Relaxed structures from a DFT study of these cases:
- a 2-atom Zn cluster on bare rutile TiO2(110)
- a single Zn adatom on bare rutile TiO2(110)
- a 3-atom Zn cluster on bare rutile TiO2(110)
- a 4-atom Zn cluster on bare rutile TiO2(110)
- a 5-atom Zn cluster on bare rutile TiO2(110)
- a 6-atom Zn cluster on bare rutile TiO2(110)

They can include metastable forms and reference structures, such as a clean host or a free molecule. Learned potentials proposed many of the starting structures, and made any amorphous part.

A slab (H12O78Ti36Zn), relaxed in r2SCAN+rVV10 with the first 54 atoms held:
127
Lattice="10.9719 0 0 3.3121 10.4601 0 0 0 28.6" pbc="T T F"
H 0.693 0.504 2
H 3.074 2.247 2
H 5.455 3.991 2
H 7.836 5.734 2
H 10.216 7.477 2
H 12.597 9.221 2
H 6.2 1.511 2.433
O 2.484 1.582 2.391
O 4.865 3.325 2.391
H 8.581 3.255 2.433
H 10.962 4.998 2.433
O 7.245 5.068 2.391
H 2.371 6.741 2.433
O 9.626 6.812 2.391
H 4.751 8.485 2.433
O 12.007 8.555 2.391
H 7.132 10.228 2.433
O 3.415 10.298 2.391
O 6.676 0.872 3.001
O 9.057 2.615 3.001
O 11.438 4.358 3.001
O 2.846 6.102 3.001
O 5.227 7.845 3.001
O 7.608 9.588 3.001
Ti 0 0 4.27
Ti 5.486 0 4.27
O 9.032 0.152 4.27
O 4.321 1.591 4.27
Ti 2.381 1.743 4.27
Ti 7.867 1.743 4.27
O 11.413 1.895 4.27
O 6.701 3.335 4.27
Ti 4.761 3.487 4.27
Ti 10.247 3.487 4.27
O 2.821 3.639 4.27
O 9.082 5.078 4.27
Ti 1.656 5.23 4.27
Ti 7.142 5.23 4.27
O 5.202 5.382 4.27
O 11.463 6.822 4.27
Ti 4.037 6.973 4.27
Ti 9.523 6.973 4.27
O 7.583 7.125 4.27
O 2.871 8.565 4.27
Ti 6.417 8.717 4.27
Ti 11.903 8.717 4.27
O 9.964 8.869 4.27
O 5.252 10.308 4.27
O 6.676 0.872 5.538
O 9.057 2.615 5.538
O 11.438 4.358 5.538
O 2.846 6.102 5.538
O 5.227 7.845 5.538
O 7.608 9.588 5.538
O 2.408 1.731 6.305
O 4.784 3.471 6.309
O 7.16 5.212 6.305
O 9.546 6.96 6.303
O 11.926 8.702 6.306
O 3.333 10.444 6.303
Ti 1.263 0.797 7.456
Ti 3.645 2.545 7.479
Ti 6.014 4.275 7.48
Ti 8.395 6.023 7.455
O 7.193 7.668 7.55
Ti 10.781 7.766 7.466
Ti 13.161 9.514 7.465
O 8.644 0.694 7.551
O 4.742 1.026 7.566
O 11.023 2.438 7.55
O 7.124 2.771 7.566
O 2.432 4.181 7.556
O 9.503 4.513 7.56
O 4.812 5.926 7.556
O 11.883 6.258 7.561
O 3.292 8.001 7.562
O 9.575 9.41 7.551
O 5.674 9.744 7.56
Ti 6.731 0.805 7.684
Ti 9.112 2.554 7.684
Ti 11.492 4.295 7.685
Ti 2.901 6.041 7.686
Ti 5.281 7.782 7.685
Ti 7.662 9.526 7.685
O 2.39 1.731 8.835
O 7.163 5.226 8.835
O 9.539 6.964 8.839
O 11.92 8.707 8.842
O 3.329 10.451 8.839
O 4.779 3.477 8.851
O 6.708 0.842 9.527
O 9.088 2.59 9.527
O 11.459 4.339 9.527
O 2.867 6.086 9.528
O 5.252 7.828 9.528
O 7.635 9.561 9.527
Ti 2.395 1.728 10.627
Ti 7.162 5.217 10.628
Ti 9.54 6.96 10.633
Ti 11.921 8.703 10.636
Ti 3.33 10.445 10.633
Ti 4.778 3.474 10.675
O 4.302 1.603 10.93
O 6.705 3.362 10.93
O 2.858 3.578 10.945
O 5.258 5.335 10.946
O 9.079 0.093 10.969
Ti 7.881 1.722 11.006
O 11.457 1.835 10.966
Ti 10.258 3.467 11.011
O 9.074 5.104 10.955
Ti 1.665 5.212 11.008
O 11.453 6.846 10.959
Ti 4.048 6.956 11.009
O 7.635 7.071 10.966
O 2.859 8.588 10.959
Ti 6.429 8.696 11.011
O 10.013 8.812 10.969
O 5.238 10.329 10.955
Ti 8.809 10.439 11.006
O 6.68 0.873 12.075
O 9.068 2.602 12.076
O 11.456 4.34 12.076
O 2.871 6.074 12.076
O 5.244 7.826 12.076
O 7.622 9.578 12.075
Zn 4.863 3.355 13.686

A slab (H12O78Ti36Zn), relaxed in r2SCAN+rVV10 with the first 54 atoms held:
127
Lattice="10.9719 0 0 3.3121 10.4601 0 0 0 28.6" pbc="T T F"
H 0.693 0.504 2
H 3.074 2.247 2
H 5.455 3.991 2
H 7.836 5.734 2
H 10.216 7.477 2
H 12.597 9.221 2
H 6.2 1.511 2.433
O 2.484 1.582 2.391
O 4.865 3.325 2.391
H 8.581 3.255 2.433
H 10.962 4.998 2.433
O 7.245 5.068 2.391
H 2.371 6.741 2.433
O 9.626 6.812 2.391
H 4.751 8.485 2.433
O 12.007 8.555 2.391
H 7.132 10.228 2.433
O 3.415 10.298 2.391
O 6.676 0.872 3.001
O 9.057 2.615 3.001
O 11.438 4.358 3.001
O 2.846 6.102 3.001
O 5.227 7.845 3.001
O 7.608 9.588 3.001
Ti 0 0 4.27
Ti 5.486 0 4.27
O 9.032 0.152 4.27
O 4.321 1.591 4.27
Ti 2.381 1.743 4.27
Ti 7.867 1.743 4.27
O 11.413 1.895 4.27
O 6.701 3.335 4.27
Ti 4.761 3.487 4.27
Ti 10.247 3.487 4.27
O 2.821 3.639 4.27
O 9.082 5.078 4.27
Ti 1.656 5.23 4.27
Ti 7.142 5.23 4.27
O 5.202 5.382 4.27
O 11.463 6.822 4.27
Ti 4.037 6.973 4.27
Ti 9.523 6.973 4.27
O 7.583 7.125 4.27
O 2.871 8.565 4.27
Ti 6.417 8.717 4.27
Ti 11.903 8.717 4.27
O 9.964 8.869 4.27
O 5.252 10.308 4.27
O 6.676 0.872 5.538
O 9.057 2.615 5.538
O 11.438 4.358 5.538
O 2.846 6.102 5.538
O 5.227 7.845 5.538
O 7.608 9.588 5.538
O 2.396 1.738 6.307
O 4.777 3.479 6.302
O 7.17 5.23 6.307
O 9.543 6.961 6.313
O 11.91 8.701 6.307
O 3.33 10.454 6.302
Ti 6.005 4.336 7.444
Ti 13.115 9.543 7.444
Ti 1.223 0.837 7.466
O 4.738 1.035 7.545
Ti 3.611 2.586 7.466
O 7.122 2.775 7.549
Ti 8.39 6.088 7.51
Ti 10.726 7.798 7.509
O 3.289 8.002 7.549
O 5.667 9.75 7.545
O 8.641 0.696 7.553
O 11.022 2.438 7.559
O 2.432 4.183 7.559
O 9.502 4.514 7.569
O 4.812 5.927 7.553
O 11.884 6.258 7.569
O 7.188 7.672 7.556
O 9.572 9.417 7.556
Ti 6.707 0.846 7.662
Ti 9.086 2.59 7.685
Ti 11.466 4.33 7.689
Ti 2.872 6.074 7.685
Ti 5.253 7.816 7.662
Ti 7.633 9.565 7.669
O 2.398 1.733 8.845
O 4.779 3.474 8.842
O 7.151 5.207 8.835
O 11.936 8.711 8.835
O 3.332 10.449 8.842
O 9.536 6.969 8.862
O 6.68 0.878 9.519
O 9.07 2.601 9.537
O 11.455 4.345 9.537
O 2.866 6.093 9.537
O 5.231 7.851 9.519
O 7.602 9.607 9.515
Ti 2.401 1.728 10.638
Ti 4.785 3.47 10.632
Ti 7.132 5.246 10.628
Ti 11.903 8.739 10.628
Ti 3.333 10.441 10.632
Ti 9.594 6.888 10.752
O 7.584 7.067 10.874
O 10.031 8.858 10.874
Ti 5.522 0.005 10.954
O 9.085 0.112 10.953
O 4.303 1.61 10.974
Ti 7.879 1.755 11.012
O 11.463 1.842 10.97
O 6.676 3.356 10.969
Ti 10.277 3.456 11.019
O 2.868 3.583 10.97
O 9.052 5.089 10.969
Ti 1.689 5.201 11.019
O 5.236 5.328 10.952
O 11.473 6.862 10.969
Ti 4.034 6.974 11.012
O 2.87 8.603 10.969
Ti 6.414 8.693 10.955
O 5.252 10.339 10.974
O 6.69 0.839 12.062
O 9.072 2.599 12.084
O 11.45 4.353 12.079
O 2.868 6.091 12.084
O 5.265 7.83 12.062
O 7.693 9.483 12.087
Zn 8.792 7.984 13.169

A slab (H12O78Ti36Zn), relaxed in r2SCAN+rVV10 with the first 54 atoms held:
127
Lattice="10.9719 0 0 3.3121 10.4601 0 0 0 28.6" pbc="T T F"
H 0.693 0.504 2
H 3.074 2.247 2
H 5.455 3.991 2
H 7.836 5.734 2
H 10.216 7.477 2
H 12.597 9.221 2
H 6.2 1.511 2.433
O 2.484 1.582 2.391
O 4.865 3.325 2.391
H 8.581 3.255 2.433
H 10.962 4.998 2.433
O 7.245 5.068 2.391
H 2.371 6.741 2.433
O 9.626 6.812 2.391
H 4.751 8.485 2.433
O 12.007 8.555 2.391
H 7.132 10.228 2.433
O 3.415 10.298 2.391
O 6.676 0.872 3.001
O 9.057 2.615 3.001
O 11.438 4.358 3.001
O 2.846 6.102 3.001
O 5.227 7.845 3.001
O 7.608 9.588 3.001
Ti 0 0 4.27
Ti 5.486 0 4.27
O 9.032 0.152 4.27
O 4.321 1.591 4.27
Ti 2.381 1.743 4.27
Ti 7.867 1.743 4.27
O 11.413 1.895 4.27
O 6.701 3.335 4.27
Ti 4.761 3.487 4.27
Ti 10.247 3.487 4.27
O 2.821 3.639 4.27
O 9.082 5.078 4.27
Ti 1.656 5.23 4.27
Ti 7.142 5.23 4.27
O 5.202 5.382 4.27
O 11.463 6.822 4.27
Ti 4.037 6.973 4.27
Ti 9.523 6.973 4.27
O 7.583 7.125 4.27
O 2.871 8.565 4.27
Ti 6.417 8.717 4.27
Ti 11.903 8.717 4.27
O 9.964 8.869 4.27
O 5.252 10.308 4.27
O 6.676 0.872 5.538
O 9.057 2.615 5.538
O 11.438 4.358 5.538
O 2.846 6.102 5.538
O 5.227 7.845 5.538
O 7.608 9.588 5.538
O 2.404 1.728 6.307
O 4.782 3.471 6.304
O 7.171 5.22 6.307
O 9.545 6.959 6.311
O 11.919 8.697 6.307
O 3.336 10.446 6.304
O 8.644 0.691 7.546
Ti 1.232 0.83 7.467
O 11.026 2.433 7.546
Ti 3.615 2.575 7.467
O 2.436 4.177 7.546
Ti 6 4.324 7.454
O 4.815 5.922 7.545
Ti 8.385 6.068 7.486
Ti 10.746 7.797 7.486
Ti 13.13 9.544 7.455
O 4.741 1.028 7.567
O 7.122 2.772 7.564
O 9.503 4.514 7.57
O 11.884 6.257 7.57
O 7.195 7.666 7.555
O 3.291 8.001 7.565
O 9.575 9.409 7.555
O 5.672 9.745 7.567
Ti 6.71 0.836 7.688
Ti 9.091 2.578 7.681
Ti 11.474 4.32 7.682
Ti 2.882 6.066 7.681
Ti 5.261 7.809 7.689
Ti 7.643 9.552 7.69
O 2.396 1.736 8.845
O 4.776 3.481 8.842
O 7.146 5.223 8.837
O 11.922 8.72 8.838
O 3.327 10.454 8.842
O 9.536 6.968 8.859
O 6.702 0.851 9.532
O 9.086 2.583 9.527
O 11.473 4.32 9.525
O 2.878 6.072 9.527
O 5.249 7.822 9.532
O 7.631 9.568 9.534
Ti 2.403 1.726 10.64
Ti 4.78 3.475 10.636
Ti 7.161 5.21 10.63
Ti 11.928 8.701 10.63
Ti 3.33 10.447 10.636
Ti 9.534 6.971 10.693
O 9.063 5.08 10.907
O 11.477 6.848 10.907
O 9.088 0.1 10.971
O 4.311 1.615 10.96
Ti 7.887 1.725 11.016
O 11.467 1.843 10.975
O 6.689 3.355 10.951
Ti 10.267 3.463 10.997
O 2.867 3.58 10.975
Ti 1.684 5.213 10.997
O 5.246 5.321 10.971
Ti 4.059 6.957 11.016
O 7.623 7.062 10.964
O 2.868 8.591 10.951
Ti 6.436 8.703 11.019
O 10.023 8.819 10.965
O 5.244 10.332 10.96
Ti 8.817 10.447 11.019
O 6.697 0.859 12.081
O 9.075 2.614 12.075
O 11.426 4.385 12.081
O 2.853 6.092 12.075
O 5.245 7.829 12.081
O 7.631 9.568 12.081
Zn 10.044 6.273 13.561

A slab (H12O78Ti36Zn), relaxed in PBEsol with the first 54 atoms held:
127
Lattice="10.9719 0 0 3.3121 10.4601 0 0 0 28.6" pbc="T T F"
H 0.693 0.504 2
H 3.074 2.247 2
H 5.455 3.991 2
H 7.836 5.734 2
H 10.216 7.477 2
H 12.597 9.221 2
H 6.2 1.511 2.433
O 2.484 1.582 2.391
O 4.865 3.325 2.391
H 8.581 3.255 2.433
H 10.962 4.998 2.433
O 7.245 5.068 2.391
H 2.371 6.741 2.433
O 9.626 6.812 2.391
H 4.751 8.485 2.433
O 12.007 8.555 2.391
H 7.132 10.228 2.433
O 3.415 10.298 2.391
O 6.676 0.872 3.001
O 9.057 2.615 3.001
O 11.438 4.358 3.001
O 2.846 6.102 3.001
O 5.227 7.845 3.001
O 7.608 9.588 3.001
Ti 0 0 4.27
Ti 5.486 0 4.27
O 9.032 0.152 4.27
O 4.321 1.591 4.27
Ti 2.381 1.743 4.27
Ti 7.867 1.743 4.27
O 11.413 1.895 4.27
O 6.701 3.335 4.27
Ti 4.761 3.487 4.27
Ti 10.247 3.487 4.27
O 2.821 3.639 4.27
O 9.082 5.078 4.27
Ti 1.656 5.23 4.27
Ti 7.142 5.23 4.27
O 5.202 5.382 4.27
O 11.463 6.822 4.27
Ti 4.037 6.973 4.27
Ti 9.523 6.973 4.27
O 7.583 7.125 4.27
O 2.871 8.565 4.27
Ti 6.417 8.717 4.27
Ti 11.903 8.717 4.27
O 9.964 8.869 4.27
O 5.252 10.308 4.27
O 6.676 0.872 5.538
O 9.057 2.615 5.538
O 11.438 4.358 5.538
O 2.846 6.102 5.538
O 5.227 7.845 5.538
O 7.608 9.588 5.538
O 2.399 1.736 6.311
O 4.78 3.477 6.306
O 7.173 5.228 6.31
O 9.547 6.958 6.316
O 11.913 8.698 6.311
O 3.333 10.452 6.306
Ti 6.022 4.314 7.445
Ti 13.134 9.521 7.446
Ti 1.242 0.814 7.468
O 4.742 1.03 7.547
Ti 3.629 2.563 7.468
Ti 8.406 6.065 7.509
Ti 10.745 7.778 7.509
O 5.671 9.745 7.548
O 8.643 0.695 7.553
O 11.023 2.438 7.558
O 7.126 2.771 7.55
O 2.433 4.182 7.558
O 9.505 4.511 7.571
O 4.812 5.925 7.553
O 11.887 6.255 7.571
O 7.191 7.67 7.555
O 3.292 7.998 7.551
O 9.573 9.415 7.555
Ti 6.722 0.827 7.667
Ti 9.1 2.571 7.687
Ti 11.48 4.312 7.691
Ti 2.886 6.055 7.687
Ti 5.267 7.796 7.667
Ti 7.647 9.546 7.674
O 2.4 1.732 8.847
O 4.781 3.472 8.844
O 7.152 5.208 8.838
O 11.936 8.711 8.838
O 3.334 10.447 8.844
O 9.539 6.967 8.865
O 6.685 0.871 9.519
O 9.075 2.596 9.537
O 11.46 4.339 9.537
O 2.87 6.087 9.537
O 5.236 7.844 9.519
O 7.608 9.6 9.517
Ti 2.406 1.723 10.64
Ti 4.789 3.466 10.633
Ti 7.133 5.245 10.63
Ti 11.906 8.74 10.631
Ti 3.337 10.437 10.634
Ti 9.601 6.881 10.742
O 7.588 7.061 10.891
O 10.036 8.854 10.891
O 9.09 0.108 10.963
O 4.306 1.607 10.98
Ti 7.881 1.754 11.009
O 11.468 1.838 10.98
O 6.68 3.354 10.973
Ti 10.284 3.45 11.018
O 2.872 3.579 10.98
O 9.056 5.089 10.978
Ti 1.696 5.196 11.018
O 5.24 5.323 10.963
O 11.474 6.859 10.979
Ti 4.037 6.974 11.009
O 2.873 8.601 10.973
Ti 6.423 8.691 10.962
O 5.255 10.336 10.98
Ti 8.836 10.459 10.961
O 6.695 0.842 12.06
O 9.076 2.599 12.08
O 11.454 4.35 12.076
O 2.87 6.088 12.08
O 5.263 7.828 12.06
O 7.696 9.482 12.085
Zn 8.826 7.938 13.182

A slab (H12O78Ti36Zn), relaxed in rev-vdW-DF2 with the first 54 atoms held:
127
Lattice="10.9719 0 0 3.3121 10.4601 0 0 0 28.6" pbc="T T F"
H 0.693 0.504 2
H 3.074 2.247 2
H 5.455 3.991 2
H 7.836 5.734 2
H 10.216 7.477 2
H 12.597 9.221 2
H 6.2 1.511 2.433
O 2.484 1.582 2.391
O 4.865 3.325 2.391
H 8.581 3.255 2.433
H 10.962 4.998 2.433
O 7.245 5.068 2.391
H 2.371 6.741 2.433
O 9.626 6.812 2.391
H 4.751 8.485 2.433
O 12.007 8.555 2.391
H 7.132 10.228 2.433
O 3.415 10.298 2.391
O 6.676 0.872 3.001
O 9.057 2.615 3.001
O 11.438 4.358 3.001
O 2.846 6.102 3.001
O 5.227 7.845 3.001
O 7.608 9.588 3.001
Ti 0 0 4.27
Ti 5.486 0 4.27
O 9.032 0.152 4.27
O 4.321 1.591 4.27
Ti 2.381 1.743 4.27
Ti 7.867 1.743 4.27
O 11.413 1.895 4.27
O 6.701 3.335 4.27
Ti 4.761 3.487 4.27
Ti 10.247 3.487 4.27
O 2.821 3.639 4.27
O 9.082 5.078 4.27
Ti 1.656 5.23 4.27
Ti 7.142 5.23 4.27
O 5.202 5.382 4.27
O 11.463 6.822 4.27
Ti 4.037 6.973 4.27
Ti 9.523 6.973 4.27
O 7.583 7.125 4.27
O 2.871 8.565 4.27
Ti 6.417 8.717 4.27
Ti 11.903 8.717 4.27
O 9.964 8.869 4.27
O 5.252 10.308 4.27
O 6.676 0.872 5.538
O 9.057 2.615 5.538
O 11.438 4.358 5.538
O 2.846 6.102 5.538
O 5.227 7.845 5.538
O 7.608 9.588 5.538
O 2.401 1.732 6.326
O 4.781 3.475 6.323
O 7.167 5.222 6.326
O 9.544 6.961 6.33
O 11.919 8.702 6.327
O 3.333 10.449 6.323
Ti 1.213 0.857 7.492
Ti 3.596 2.602 7.492
Ti 5.98 4.348 7.482
Ti 8.363 6.094 7.507
Ti 10.729 7.827 7.507
Ti 13.113 9.571 7.482
O 8.643 0.694 7.576
O 4.739 1.031 7.59
O 11.024 2.436 7.577
O 7.121 2.774 7.589
O 2.433 4.18 7.577
O 9.501 4.516 7.595
O 4.813 5.924 7.576
O 11.882 6.259 7.595
O 7.194 7.668 7.581
O 3.289 8.003 7.589
O 9.574 9.411 7.581
O 5.67 9.747 7.59
Ti 6.695 0.858 7.723
Ti 9.076 2.6 7.724
Ti 11.456 4.344 7.724
Ti 2.865 6.086 7.724
Ti 5.245 7.83 7.723
Ti 7.626 9.575 7.722
O 2.395 1.737 8.885
O 4.776 3.481 8.882
O 7.151 5.221 8.88
O 9.537 6.968 8.897
O 11.922 8.715 8.881
O 3.327 10.454 8.882
O 6.695 0.861 9.574
O 9.079 2.594 9.575
O 11.462 4.336 9.575
O 2.87 6.082 9.575
O 5.242 7.832 9.573
O 7.623 9.579 9.575
Ti 2.4 1.73 10.686
Ti 4.78 3.475 10.683
Ti 7.154 5.223 10.679
Ti 9.547 6.953 10.73
Ti 11.919 8.712 10.679
Ti 3.33 10.448 10.683
O 9.081 0.104 11.024
O 4.31 1.617 11.018
O 11.461 1.846 11.028
O 6.687 3.358 11.015
O 2.866 3.587 11.028
O 9.065 5.093 11
O 5.245 5.33 11.024
O 11.466 6.85 11
O 7.617 7.071 11.007
O 2.865 8.594 11.015
O 10.017 8.828 11.007
O 5.243 10.335 11.017
Ti 7.883 1.735 11.077
Ti 10.269 3.468 11.073
Ti 1.68 5.213 11.073
Ti 4.052 6.965 11.077
Ti 6.435 8.706 11.071
Ti 8.816 10.449 11.071
O 6.693 0.859 12.15
O 5.247 7.834 12.15
O 7.633 9.566 12.15
O 9.071 2.61 12.151
O 11.446 4.359 12.15
O 2.859 6.095 12.151
Zn 9.51 6.984 13.807

A slab (H12O78Ti36Zn2, net moment 2 μB), relaxed in r2SCAN+rVV10 with the first 54 atoms held:
128
Lattice="10.9719 0 0 3.3121 10.4601 0 0 0 28.6" pbc="T T F"
H 0.693 0.504 2
H 3.074 2.247 2
H 5.455 3.991 2
H 7.836 5.734 2
H 10.216 7.477 2
H 12.597 9.221 2
H 6.2 1.511 2.433
O 2.484 1.582 2.391
O 4.865 3.325 2.391
H 8.581 3.255 2.433
H 10.962 4.998 2.433
O 7.245 5.068 2.391
H 2.371 6.741 2.433
O 9.626 6.812 2.391
H 4.751 8.485 2.433
O 12.007 8.555 2.391
H 7.132 10.228 2.433
O 3.415 10.298 2.391
O 6.676 0.872 3.001
O 9.057 2.615 3.001
O 11.438 4.358 3.001
O 2.846 6.102 3.001
O 5.227 7.845 3.001
O 7.608 9.588 3.001
Ti 0 0 4.27
Ti 5.486 0 4.27
O 9.032 0.152 4.27
O 4.321 1.591 4.27
Ti 2.381 1.743 4.27
Ti 7.867 1.743 4.27
O 11.413 1.895 4.27
O 6.701 3.335 4.27
Ti 4.761 3.487 4.27
Ti 10.247 3.487 4.27
O 2.821 3.639 4.27
O 9.082 5.078 4.27
Ti 1.656 5.23 4.27
Ti 7.142 5.23 4.27
O 5.202 5.382 4.27
O 11.463 6.822 4.27
Ti 4.037 6.973 4.27
Ti 9.523 6.973 4.27
O 7.583 7.125 4.27
O 2.871 8.565 4.27
Ti 6.417 8.717 4.27
Ti 11.903 8.717 4.27
O 9.964 8.869 4.27
O 5.252 10.308 4.27
O 6.676 0.872 5.538
O 9.057 2.615 5.538
O 11.438 4.358 5.538
O 2.846 6.102 5.538
O 5.227 7.845 5.538
O 7.608 9.588 5.538
O 2.43 1.747 6.255
O 4.797 3.481 6.272
O 7.165 5.22 6.302
O 9.539 6.958 6.315
O 11.901 8.688 6.295
O 3.339 10.449 6.263
Ti 1.283 0.901 7.418
Ti 13.142 9.573 7.386
O 8.642 0.691 7.548
O 11.026 2.45 7.542
Ti 3.612 2.609 7.545
Ti 5.932 4.301 7.476
Ti 8.325 6.052 7.464
Ti 10.727 7.809 7.47
O 4.758 1.013 7.595
O 7.129 2.758 7.573
O 2.425 4.2 7.579
Ti 11.458 4.334 7.641
O 9.51 4.516 7.573
O 4.802 5.933 7.557
O 11.88 6.259 7.583
O 7.196 7.674 7.561
O 3.288 8.002 7.561
O 9.573 9.408 7.57
Ti 7.628 9.575 7.638
O 5.685 9.742 7.56
Ti 6.705 0.85 7.656
Ti 9.075 2.595 7.69
Ti 2.874 6.088 7.658
Ti 5.259 7.825 7.69
O 3.318 10.452 8.736
O 2.365 1.715 8.844
O 11.923 8.715 8.834
O 4.814 3.509 8.881
O 7.174 5.236 8.863
O 9.537 6.967 8.867
O 6.718 0.867 9.568
O 9.068 2.615 9.554
O 11.447 4.323 9.565
O 2.885 6.099 9.566
O 5.262 7.811 9.554
O 7.609 9.565 9.567
Ti 3.346 10.457 10.484
Ti 2.448 1.767 10.647
Ti 9.551 6.969 10.648
Ti 11.92 8.703 10.605
Ti 4.757 3.458 10.687
Ti 7.161 5.219 10.65
O 2.881 8.609 10.948
O 9.105 0.112 10.961
O 4.341 1.592 11.024
Ti 7.833 1.755 10.979
O 11.435 1.827 10.978
O 6.748 3.375 11.032
Ti 10.302 3.538 10.966
O 2.855 3.622 11.033
O 9.077 5.093 11.012
Ti 1.689 5.228 11.022
O 5.28 5.378 11.04
O 11.459 6.848 10.96
Ti 4.066 6.903 10.981
O 7.622 7.08 11.021
Ti 6.511 8.72 10.964
O 10.014 8.821 10.97
O 5.221 10.314 10.967
Ti 8.832 10.457 11.022
O 6.738 0.844 12.1
O 11.451 4.342 12.097
O 2.861 6.138 12.099
O 7.619 9.575 12.098
O 9.191 2.452 12.184
O 5.135 7.989 12.184
Zn 10.257 0.996 12.88
Zn 4.073 9.444 12.884

A slab (H12O78Ti36Zn2, net moment 0.7 μB), relaxed in r2SCAN+rVV10 with the first 54 atoms held:
128
Lattice="10.9719 0 0 3.3121 10.4601 0 0 0 28.6" pbc="T T F"
H 0.693 0.504 2
H 3.074 2.247 2
H 5.455 3.991 2
H 7.836 5.734 2
H 10.216 7.477 2
H 12.597 9.221 2
H 6.2 1.511 2.433
O 2.484 1.582 2.391
O 4.865 3.325 2.391
H 8.581 3.255 2.433
H 10.962 4.998 2.433
O 7.245 5.068 2.391
H 2.371 6.741 2.433
O 9.626 6.812 2.391
H 4.751 8.485 2.433
O 12.007 8.555 2.391
H 7.132 10.228 2.433
O 3.415 10.298 2.391
O 6.676 0.872 3.001
O 9.057 2.615 3.001
O 11.438 4.358 3.001
O 2.846 6.102 3.001
O 5.227 7.845 3.001
O 7.608 9.588 3.001
Ti 0 0 4.27
Ti 5.486 0 4.27
O 9.032 0.152 4.27
O 4.321 1.591 4.27
Ti 2.381 1.743 4.27
Ti 7.867 1.743 4.27
O 11.413 1.895 4.27
O 6.701 3.335 4.27
Ti 4.761 3.487 4.27
Ti 10.247 3.487 4.27
O 2.821 3.639 4.27
O 9.082 5.078 4.27
Ti 1.656 5.23 4.27
Ti 7.142 5.23 4.27
O 5.202 5.382 4.27
O 11.463 6.822 4.27
Ti 4.037 6.973 4.27
Ti 9.523 6.973 4.27
O 7.583 7.125 4.27
O 2.871 8.565 4.27
Ti 6.417 8.717 4.27
Ti 11.903 8.717 4.27
O 9.964 8.869 4.27
O 5.252 10.308 4.27
O 6.676 0.872 5.538
O 9.057 2.615 5.538
O 11.438 4.358 5.538
O 2.846 6.102 5.538
O 5.227 7.845 5.538
O 7.608 9.588 5.538
O 2.4 1.733 6.312
O 4.777 3.474 6.313
O 7.135 5.199 6.293
O 9.543 6.962 6.27
O 11.95 8.726 6.293
O 3.335 10.452 6.313
Ti 8.335 6.086 7.407
Ti 10.744 7.85 7.407
Ti 1.211 0.869 7.476
Ti 3.583 2.606 7.476
Ti 5.952 4.343 7.485
O 7.191 7.666 7.545
O 9.577 9.413 7.545
Ti 13.124 9.595 7.485
O 8.643 0.7 7.573
Ti 6.688 0.861 7.634
O 4.741 1.031 7.573
O 11.019 2.439 7.561
Ti 9.07 2.612 7.636
O 7.117 2.771 7.585
O 2.432 4.185 7.561
O 9.496 4.517 7.558
O 4.807 5.925 7.573
Ti 2.855 6.095 7.634
O 11.882 6.265 7.558
Ti 5.243 7.838 7.636
O 3.294 8.005 7.585
O 5.669 9.745 7.573
Ti 11.452 4.348 7.672
Ti 7.62 9.582 7.672
O 9.536 6.97 8.743
O 7.163 5.231 8.837
O 11.909 8.707 8.838
O 0.022 0.002 8.872
O 2.394 1.739 8.867
O 4.766 3.475 8.871
O 6.676 0.841 9.566
O 9.091 2.621 9.566
O 11.466 4.329 9.562
O 2.841 6.079 9.566
O 5.267 7.843 9.566
O 7.612 9.593 9.561
Ti 9.539 6.963 10.493
Ti 7.142 5.21 10.62
Ti 11.934 8.72 10.62
Ti 2.396 1.735 10.659
Ti 4.78 3.48 10.662
Ti 3.325 10.449 10.662
Ti 5.518 0.05 10.961
O 9.075 0.112 10.988
O 4.301 1.599 11.028
Ti 7.884 1.734 11.017
O 11.464 1.87 11.035
O 6.69 3.356 10.982
Ti 10.249 3.42 10.963
O 2.842 3.591 11.034
O 9.081 5.121 10.963
Ti 1.733 5.218 10.961
O 5.239 5.338 10.988
O 11.434 6.844 10.964
Ti 4.054 6.964 11.017
O 7.644 7.085 10.969
O 2.866 8.591 10.982
Ti 6.375 8.711 10.963
O 9.996 8.807 10.97
O 5.263 10.338 11.029
O 6.695 0.839 12.093
O 9.068 2.632 12.094
O 2.839 6.105 12.093
O 5.264 7.826 12.093
O 11.336 4.51 12.184
O 7.739 9.421 12.183
Zn 10.28 5.957 12.892
Zn 8.801 7.976 12.888
